DFT results

monoclinic P21/c Hf<sub>0.5</sub>Zr<sub>0.5</sub>O<sub>2</sub> with 6.25% cation-site Ga doping and 1.56% of O sites vacant for charge compensation, in-plane lattice fixed to the polar phase's (111) plane at +2% biaxial strain, most stable orientation of this phase, one Hf<sub>15</sub>Zr<sub>15</sub>Ga<sub>2</sub>O<sub>63</sub> special quasirandom structure by DFT-PBEsol (remark: not checked against measurements) → theoretical energy gap (counting any defect levels) 3.69 eV
bare TiN(100) against amorphous Al<sub>2</sub>O<sub>3</sub> terminated by 7.2 OH per nm², initial uptake of Mo(C6H6)2 after the inhibitor aniline (100 Pa; a full layer wherever it stays), precursor partial pressure 10 Pa by transition-state theory on rev-vdW-DF2//r²SCAN+rVV10 (no better than guessing on published processes) (remark: this method missed its lab check on sticking probabilities; first steps on ideal surfaces, not a film's selectivity; one patch of a glass that a learned potential made; the slab has a lower form; this approach missed its lab check on selectivity; uptake on TiN(100) is rough) → log₁₀ of the uptake selectivity ratio, TiN(100) over Al<sub>2</sub>O<sub>3</sub>, at 150 °C -32.9, log₁₀ of the uptake selectivity ratio, TiN(100) over Al<sub>2</sub>O<sub>3</sub>, at 250 °C -26.8, log₁₀ of the uptake selectivity ratio, TiN(100) over Al<sub>2</sub>O<sub>3</sub>, at 350 °C -22.7
HfPdGe in P2<sub>1</sub>/m, at the r2SCAN equilibrium geometry, lattice constants ordered b < a < c by r²SCAN + Boltzmann transport with a constant relaxation time (remark: this method missed its lab check on Hall coefficients for a constant mean free path; so anisotropic that a polycrystal's value can lie far from the mean) → direction-averaged ordinary low-field Hall coefficient R<sub>H</sub> at 295 K (negative for electrons) 10.2 ×10⁻¹⁰ m³/C
sapphire (Al<sub>2</sub>O<sub>3</sub>), C dopant on an Al site next to an O vacancy (C<sub>Al</sub>–V<sub>O</sub>), charge 0, spin 1/2, about C1 symmetry, nucleus: Al with 6 O at 1.82 to 2.01 Å, 2.9 Å from the atom with the most spin by DFT-HSE06 (remark: this charge is never the stable one; the isotropic part lacks core polarization) → ²⁷Al isotropic hyperfine coupling constant 15.0 MHz, b(²⁷Al) = (A<sub>∥</sub> − A<sub>iso</sub>)/2 1.65 MHz
amorphous In-Ga-Zn oxide (In:Ga:Zn = 5:1:6), O atom (neighbours Zn at 1.97 Å (which has 4 O), In at 2.08 Å (6 O), In at 2.08 Å (5 O); 2.38 Å from the defect) at interstitial H (charge 0; as H on metal; nearest metals Zn at 1.7 Å, Zn at 1.7 Å, In at 3.0 Å, Ga at 3.3 Å and Zn at 3.7 Å) by DFT-r2SCAN (remark: a learned potential made the glass; the structure isn't a minimum in HSE06; this form is never the stable one in HSE06) → site-projected s spin magnetisation (PAW sphere) 0.005 electrons, p contribution to the atom's net spin in its projector augmented-wave (PAW) sphere 0.108 electrons
amorphous Si<sub>3</sub>N<sub>4</sub> with NH<sub>2</sub> and NH surface densities of 4.3 and 4.3 nm⁻², respectively, surface Si atom (bonded to 4 N; 3.6 Å below the adsorbate-free surface's top heavy atom) beside intact adsorbed BuNH2, 0.86 nm⁻² coverage by r²SCAN ΔSCF on r²SCAN+rVV10 geometries (remark: its lab check passed, but had no case like this; one small patch, and a learned potential made the glass; the surface is metastable, as it has a lower form; a bond of the surface opens) → Si 2p3/2 XPS binding energy referred to the vacuum level of the surface before adsorption and calibrated to a single measured peak 105.39 eV, Si 2p3/2 binding energy shift relative to the substrate peak 0.16 eV, initial-state contribution to the substrate-referenced silicon 2p3/2 binding-energy shift 0.19 eV, Si 2p3/2 final-state shift vs. the substrate line -0.03 eV
an extra In atom in hydrogenated amorphous silicon, with 10% H, charge +1, Fermi level at mid-gap, mean over cells' lowest sites by PBEsol on r²SCAN geometries (remark: not checked against measurements; a learned potential made the glass; this method may prefer other sites) → solution energy referenced to bulk In -0.23 eV, insertion energy relative to an isolated In atom -2.95 eV
O at the Σ5 [001] symmetric tilt grain boundary with (310) boundary plane in fcc Cu, segregant areal density 1.24 nm^-2 by RPBE (remark: the same calculation in r2SCAN missed its lab check) → ΔE<sub>seg</sub> of the lowest-energy segregation site vs. the most stable bulk Cu site (negative = favourable) -0.88 eV
elementary step CH<sub>3</sub>N(CH<sub>3</sub>)CHC(CH<sub>2</sub>)O* → CH<sub>3</sub>N(CH<sub>2</sub>)CHC(CH<sub>2</sub>)O* + H* on the Ni-terminated (100) surface of δ-Ni<sub>2</sub>Si (axes b < a < c) by RPBE//rev-vdW-DF2 → E<sub>TS</sub> − E<sub>IS</sub>, with the adsorbed reactant as initial state 1.12 eV
scission of surface-bound Rh(C2H5)Cl2 into surface-bound RhCl2 and C2H5 on the Al/Rh termination of RhAl(110) by rev-vdW-DF2 (remark: this method puts whole depositions too far uphill) → Δ<sub>r</sub>E for separately adsorbed species -0.07 eV
gaseous WOF4, 10 Pa diluted in 100 Pa N<sub>2</sub> by unimolecular rate theory on PBE0-D3(BJ) (remark: the same calculation in ωB97M-V missed its lab check on main-group rates) → log k upper limit (base 10, k in s⁻¹) for total one-step unimolecular decomposition at 100 °C -55.0, log k upper limit (base 10, k in s⁻¹) for total one-step unimolecular decomposition at 200 °C -39.5, log k upper limit (base 10, k in s⁻¹) for total one-step unimolecular decomposition at 300 °C -29.4, log k upper limit (base 10, k in s⁻¹) for total one-step unimolecular decomposition at 400 °C -22.4
otherwise clean Si<sub>0.75</sub>Ge<sub>0.25</sub>(001)-2×1 with its in-plane lattice constant fixed to that of Si (strain −1.0%), reaction H* + H* → H2(g) (recombinative desorption) at neighbouring atoms of two dimers in one row (Si-H and Si-H), surface supercell of 2.36 nm² by transition-state theory on HSE06-D3(BJ)//r²SCAN+rVV10 (remark: r2SCAN+rVV10 missed its lab check on barriers; one random arrangement of the alloy) → log10(k/s⁻¹) at 400 °C -0.4, log10(k/s⁻¹) at 600 °C 2.8, log10(k/s⁻¹) at 800 °C 4.8, log10(k/s⁻¹) at 1000 °C 6.1
wurtzite AlN with 16.7% Zn and 16.7% Hf on the cation sublattice, (0001) film, -1% biaxial strain, one Al<sub>32</sub>Zn<sub>8</sub>Hf<sub>8</sub>N<sub>48</sub> SQS by r²SCAN+rVV10 → CN_eff(N) 3.8, average length of bonds to N 1.927 Å
InGaZnO<sub>4</sub> in a low-density amorphous state at 5.24 g/cm³, Ga atom (bonded to 4 O; 3.35 Å from the defect) at interstitial H (charge -1; as H on metal; nearest metals Zn at 1.7 Å, Zn at 1.8 Å, Ga at 3.3 Å, In at 3.5 Å and In at 3.6 Å) by HSE06 on r²SCAN geometries (remark: such values missed their lab check; a learned potential made the glass; usually not the lowest form at this charge; includes a lasting rearrangement of the glass; the sign means little, as η is near 1) → ⁷¹Ga quadrupole coupling C_Q (eQV_zz/h) 15.1 MHz
diamond cubic Si in Fd-3m, substitutional Mn (Mn<sub>Si</sub>), charge 0, spin 3/2, about C3v symmetry, nucleus: Si with 4 Si at 2.33 to 2.36 Å, 3.96 Å from the atom with the most spin, mean of 3 alike by r²SCAN on HSE06 geometries (remark: may be spin-contaminated; the isotropic part lacks core polarization) → ²⁹Si a<sub>iso</sub> -8.59 MHz, anisotropic ²⁹Si hyperfine constant b (A∥ = a + 2b) -1.10 MHz
bare TiN(100) surface, reaction InCp → C5H4In* + H* (by C-H scission, with the H going to the surface's N; InCp = (cyclopentadienyl)indium), supercell area of 1.16 nm² by optB88-vdW//r²SCAN+rVV10 (remark: not checked against measurements; its electronic state is in doubt) → reaction energy before product desorption, relative to the separated reactants 0.33 eV
clean (0001) surface of cobalt, reaction WF6 → WF5* + F*, lateral cell area 0.84 nm², under 10 Pa of gas by transition-state theory on rev-vdW-DF2//r²SCAN+rVV10 (remark: this method missed its lab check on sticking probabilities; a higher saddle may lie on the way) → Arrhenius activation energy of the reaction from the adsorbed state at 250 °C 0.03 eV, log10 k<sub>fwd</sub> (k<sub>fwd</sub> in s⁻¹, adsorbed reactant) at 250 °C 12.5, log10 of the reverse rate constant in s⁻¹ at 250 °C 9.4, log10 of the forward turnover frequency in s⁻¹ at 250 °C, neglecting the reverse reaction 0.7
hydroxylated α-cristobalite SiO<sub>2</sub>(101) (single silanols, 4.9 OH/nm²), surface O atom (bonded to Si, and to Hf of the adsorbate; 0.3 Å below the adsorbate-free surface's top heavy atom) beside the adsorbed product of the step O-Hf(C5H5)(NMe2)2* → O-Hf(C5H5)(NMeCH2)* + HNMe2 (earlier: HfCp(NMe2)3 binds at O-H and loses NMe2 as HNMe2), 0.61 nm⁻² coverage by PBEsol ΔSCF on r²SCAN+rVV10 geometries (remark: its lab check passed, but had no case like this; the product may have lower forms) → O 1s XPS binding energy referred to the vacuum level of the surface before adsorption and calibrated to a single measured peak 536.55 eV, O 1s binding energy shift relative to the substrate peak -1.39 eV
Lu-doped wurtzite Ga<sub>0.75</sub>Sc<sub>0.25</sub>N with Lu on 8.33% of cation sites, zero stress, single Ga<sub>32</sub>Sc<sub>12</sub>Lu<sub>4</sub>N<sub>48</sub> SQS, lowest-energy unconstrained switching path found, 48 f.u. reversed by DFT-PBEsol (remark: not checked against measurements) → polarization switching barrier 76.6 meV per formula unit
ZrAu<sub>3</sub> in Pmmn, a < b setting by RPBE + Boltzmann transport (remark: the same calculation in r2SCAN missed its lab check) → ρ<sub>a</sub>(373 K), phonon-limited 45.5 μΩ·cm, phonon-limited electrical resistivity along b at 373 K 27.1 μΩ·cm, ρ<sub>c</sub>(373 K), phonon-limited 58.2 μΩ·cm, directionally averaged electron-phonon resistivity at 373 K 39.5 μΩ·cm
monoclinic HfO<sub>2</sub> in P2<sub>1</sub>/c, Na interstitial (Na<sub>i</sub>), in the lowest-energy configuration along its migration path by DFT-r2SCAN (remark: a rival form or path lies close; not checked against measurements) → lowest principal value of the force dipole tensor at defect charge q = +1, Fermi level at the top of the valence band (positive when it dilates the crystal) 2.7 eV, P<sub>2</sub> (principal elastic dipole components ordered P<sub>1</sub> ≤ P<sub>2</sub> ≤ P<sub>3</sub>, positive = expansive), q = +1, E<sub>F</sub> = E<sub>VBM</sub> 11.0 eV, P<sub>1</sub> in the +1 charge state for E<sub>F</sub> = E<sub>v</sub> (elastic dipole principal values ordered P<sub>1</sub> ≥ P<sub>2</sub> ≥ P<sub>3</sub>, positive for dilatation of the crystal) 14.0 eV
COOH adsorbed on the Ru(0001) surface at an ethylbenzene precoverage of 1.3 nm⁻², 1.59 nm² cell, PhEt: ethylbenzene by RPBE//rev-vdW-DF2 (remark: the same calculation in rev-vdW-DF2 missed its lab check on clean surfaces; the clean surface's cell may differ in width) → change in E<sub>ads</sub> with respect to the pristine surface (positive = less strongly bound) -0.13 eV
the aqueous cleavage of the Ge-O bond of Ge(OH)3-OSiH3 (a cluster model of SiGe's oxide) by H2SO4, 3 further explicit waters, etchant at 1 mol/L, its parts already together, associative path by ωB97M-V/C-PCM//B3LYP-D4 (remark: this method missed its lab check) → Δ‡G at 25 °C (greatest increase from the reactants or any preceding local minimum) 38.7 kJ mol⁻¹, log10 of the per-bond transition state theory rate in s⁻¹ at 25 °C with 1 M preformed etchant complex 6.0
monoclinic (P21/c) Hf0.5Zr0.5O2 with Mg on 3.12% of the cation sites and compensating vacancies on 1.56% of the O sites, clamped to the polar phase's (111) plane at 0% biaxial strain, in its own lowest orientation, one quasi-random Zr16Hf15MgO63 cell by HSE06 on r²SCAN+rVV10 geometries (remark: not checked against measurements; the monoclinic phase is strongly distorted) → film energy relative to the polar orthorhombic phase (Pca2_1) film 15.8 meV per formula unit
Ni2GeP in Pbcm, r2SCAN structure, axes c < b < a by LAK → mean Fermi velocity v<sub>F</sub> 6.43 ×10⁵ m/s
interstitial H in a stack of amorphous HfO<sub>2</sub> sandwiched between Ti<sub>3</sub>AlC(001) electrodes, in the electrode, 4.0 Å from interface 1, 7.2×10¹³ cm⁻² by DFT-PBEsol (remark: one site in one model; not checked against measurements) → formation energy with E<sub>F</sub> at the electrode Fermi level, relative to H<sub>2</sub> molecules -0.26 eV
N–Pt pair (neutral atoms, isolated), lowest-energy spin-unrestricted solution found by scalar-relativistic r²SCAN → number of spin-up minus spin-down electrons with the atoms 0.2 Å apart 1, number of spin-up minus spin-down electrons with the atoms 0.25 Å apart 1, number of spin-up minus spin-down electrons with the atoms 0.3 Å apart 1, number of spin-up minus spin-down electrons with the atoms 0.35 Å apart 1, number of spin-up minus spin-down electrons with the atoms 0.4 Å apart 3, number of spin-up minus spin-down electrons with the atoms 0.45 Å apart 3
khatyrkite (CuAl<sub>2</sub>), Ti dopant on an Al site (Ti<sub>Al</sub>) by DFT-PBEsol (remark: not checked against measurements) → P<sub>min</sub>, lowest principal value of the elastic dipole tensor P<sub>ij</sub> (P > 0 for expansion) -2.0 eV, intermediate eigenvalue of the elastic dipole tensor (positive for lattice expansion) -0.1 eV, elastic dipole tensor, max. principal value (> 0 for expansion) 0.6 eV
In-Ga-Zn oxide (amorphous, 4:1:1 metal atomic ratio), O atom (bonded to 2 In and 2 Ga at 2.00 to 2.24 Å), undefected host, quenched structure no. 2 by HSE06 on r²SCAN geometries (remark: such values missed their lab check; a learned potential made the glass) → electric quadrupole coupling constant C_Q of the O-17 nucleus 2.59 MHz
CH<sub>2</sub>CH(CH<sub>2</sub>)O* dissociation to CH<sub>2</sub>CHCH<sub>2</sub>* + O* at the (111) surface of iridium by rev-vdW-DF2 (remark: not checked against measurements) → Δ<sub>r</sub>E for separately adsorbed species -0.39 eV
an O vacancy with added NH near the interface of amorphous HfO2 on amorphous InGaZn4O7, 0.2 Å into the amorphous HfO2 from interface 1 by DFT-HSE06 (remark: one site in one model; not checked against measurements) → NH-radical binding energy (bound if >0), q = 0 before and after binding 6.25 eV
In-Ga-Zn oxide (amorphous, 3:1:2 metal atomic ratio), O atom (neighbours Zn at 2.02 Å (which has 4 O), In at 2.10 Å (5 O), In at 2.17 Å (5 O), Zn at 2.39 Å (5 O)), undefected host, quenched structure no. 5 by r²SCAN ΔSCF (remark: not checked against measurements; a learned potential made the glass) → O 1s core-level binding energy shift relative to the O average in the defect-free film -0.60 eV